Hf2Zn3Al3 [P4mm]
functional: DFT-r2SCAN
bulk modulus: 115 GPa

Fe2Ni3 [Cmmm]
functional: DFT-r2SCAN
bulk modulus: 199 GPa

Co3Pd5 [Cmmm]
functional: r2SCAN+rVV10
bulk modulus: 189 GPa

pyrite IrO2
functional: r2SCAN+rVV10
bulk modulus: 330 GPa

GdCrB4 [Pbam]
functional: DFT-r2SCAN
bulk modulus: 199 GPa

Mg2Zr [C2/m]
functional: DFT-r2SCAN
bulk modulus: 56 GPa

ordered Mg0.2Cd0.8O [P3m1]
functional: DFT-r2SCAN
bulk modulus: 109 GPa

Li4Ni3Sn3Sb2O16 [Cm]
functional: r2SCAN+U
bulk modulus: 134 GPa

Ta5Ga2Si [I4/mcm]
functional: DFT-r2SCAN
bulk modulus: 205 GPa

Ac4GeTe3 [Cmmm]
functional: DFT-r2SCAN
bulk modulus: 52 GPa

Er2GaS [Cmcm]
functional: DFT-r2SCAN
bulk modulus: 90 GPa

Bi2Ta3S6 [P63/mcm]
functional: DFT-r2SCAN
bulk modulus: 76 GPa

CaEuN2 [C2/m]
functional: r2SCAN+rVV10
bulk modulus: 71 GPa

HfP4O12 [Pbcn]
functional: DFT-r2SCAN
bulk modulus: 12 GPa

Zr3Ni5 [Cmcm]
functional: DFT-r2SCAN
bulk modulus: 163 GPa

InAsS [P21/m]
functional: r2SCAN+rVV10
bulk modulus: 60 GPa